Simulation summary

According to DFT (PBEsol), LaNiGe [P6₃/mmc, #194] has an average DOS within approximately ±0.2 eV of the Fermi level of 1.022 states/eV per atom.